1. Ti₂CrCo (P4/mmm), neutral titanium-on-cobalt antisite (Ti_Co), 32-atom cell, μ_i = μ_i(pure element): HSE06 (remark: doubtful: it includes the strain energy of another functional's geometry) formation energy 1.28 eV
2. Cd₃STe₂ (Imm2), neutral tellurium vacancy defect (v_Te), 30-atom cell, μ_i = μ_i(pure element): HSE06 (remark: doubtful: it includes the strain energy of another functional's geometry) formation energy 2.68 eV
3. NbPt₆Sn (P4/mmm), neutral platinum vacancy defect (v_Pt) (next to 4 Nb and 8 Pt), 32-atom cell, μ_i = μ_i(pure element): GGA-PBEsol formation energy 1.69 eV
4. TiMoNi₂Al₄ (Pmm2), neutral molybdenum-on-titanium antisite (Mo_Ti), 32-atom cell, μ_i = μ_i(pure element): GGA-PBEsol formation energy 0.60 eV
5. Li₃LaAt₆ (C2), neutral lithium vacancy defect (v_Li) (site 3 of 3), 30-atom cell, μ_i = μ_i(pure element): HSE06 (remark: doubtful: it includes the strain energy of another functional's geometry) formation energy 3.32 eV
6. BaIrRhP₂ (I4̄m2), neutral iridium vacancy defect (v_Ir), 25-atom cell, μ_i = μ_i(pure element): r2SCAN+SOC formation energy 1.56 eV
7. Hf8C2N3 (C2/m), neutral Hf vacancy (next to 2 C and 2 N), 26-atom cell, from the pure elements: r²SCAN formation energy 4.76 eV
8. ScZn3GaO6 (R3m), neutral O vacancy (site 1 of 6), 33-atom cell, from the pure elements: r²SCAN formation energy 4.51 eV
9. W3Mo2GeSi9 (Fmm2), neutral Mo vacancy, 45-atom cell, from the pure elements: r²SCAN formation energy 3.73 eV
10. Sc₃PdAg₂ (P4/mmm), neutral scandium vacancy defect (v_Sc) (14-fold site), 24-atom cell, μ_i = μ_i(pure element): optB88-vdW (remark: doubtful: it includes the strain energy of another functional's geometry) formation energy 1.84 eV
11. FeCo₄Pt₅ (Pmmm), neutral hydrogen in an interstitial position (Hᵢ), 40-atom cell, μ_i = μ_i(pure element): GGA-PBEsol formation energy 0.14 eV
12. Cd2HgZnS4 (P-4m2), neutral Zn vacancy, 32-atom cell, from the pure elements: PET-MAD-S 1.6 (machine-learned potential) formation energy 4.25 eV
13. Sn2BiSbSe5 (Cm), neutral Sn-on-Bi antisite, 36-atom cell, from the pure elements: AM05 (remark: doubtful: it includes the strain energy of another functional's geometry) formation energy -0.09 eV
14. PtPd₃ (I4/mmm), neutral carbon in an interstitial position (Cᵢ), 32-atom simulation cell, Pd-rich chemical potentials: HSE06 (remark: doubtful: it includes the strain energy of another functional's geometry) formation energy 0.15 eV
15. LaZrN₂ (R3̄m), neutral nitrogen interstitial (Nᵢ), 28-atom cell, μ_i = μ_i(pure element): r²SCAN formation energy 1.97 eV
16. SrRhGe₂Si (I4mm), neutral rhodium vacancy defect (v_Rh), 45-atom cell, μ_i = μ_i(pure element): PET-OMAD-S (machine-learned potential) formation energy 2.50 eV
17. Ga3Al5As7Sb (Cm), neutral Al vacancy (site 2 of 5), 32-atom cell, from the pure elements: PET-OMat-S+D3(BJ) (machine-learned potential) formation energy 2.90 eV
18. WGeAs (C2/m), neutral germanium vacancy defect (v_Ge), 36-atom cell, μ_i = μ_i(pure element): GGA-PBEsol (remark: doubtful) formation energy 3.40 eV
19. Hg₅O₄Cl₂ (Ibam), neutral mercury vacancy defect (v_Hg) (site 1 of 3), 44-atom cell, μ_i = μ_i(pure element): r²SCAN formation energy 3.65 eV
20. HfNbCN (P3m1), neutral C vacancy (next to 6 Nb), 32-atom cell, from the pure elements: BEEF-vdW (remark: doubtful: it includes the strain energy of another functional's geometry) formation energy 0.92 eV
21. Cu₃Si₂ (R3̄m), neutral copper vacancy defect (v_Cu) (next to 6 Cu and 6 Si), 35-atom simulation cell, Si-rich chemical potentials: vdW-DF3-opt2 (remark: doubtful: it includes the strain energy of another functional's geometry) formation energy 0.50 eV
22. Ti₂MoCu (Fm3̄m), neutral titanium vacancy defect (v_Ti), 32-atom cell, μ_i = μ_i(pure element): r²SCAN formation energy 3.09 eV
23. Hf2Zn3In (Fmmm), neutral Zn vacancy (next to 6 Hf, 1 In and 4 Zn), 36-atom cell, from the pure elements: GGA-PBEsol formation energy 1.87 eV
24. In₂Ga₂Al₃N₇ (R3m), neutral aluminum vacancy defect (v_Al) (site 1 of 3), 42-atom cell, μ_i = μ_i(pure element): r²SCAN formation energy 8.67 eV